Q: What does rMS-RPBEl give for Al3Co (P63/mmc, No. 194) (+1.5% [0001] uniaxial strain)?
A: The mean atomic volume is 14.2 Å³/atom.

Task: estimate the r2SCAN result for rutile O2V (P42/mnm, No. 136).
Answer: electronic density of states near the Fermi level (within about 0.2 eV) 0.457 states/eV per atom, spin polarization around the Fermi energy 100 % and maximum site-projected spin moment 0.960 μ_B

Q: What does PBEsol give for CuKTe3U (Cmcm, No. 63)?
A: The enthalpy of formation is -0.60 eV atom⁻¹.

Q: What does r2SCANh give for Cu2Ga2SeTe3 (Cm, No. 8) (remark: doubtful: it includes the strain energy of another functional's geometry)?
A: The relative energy E_rel (reference: C2 ordering) is 32.60 meV atom⁻¹.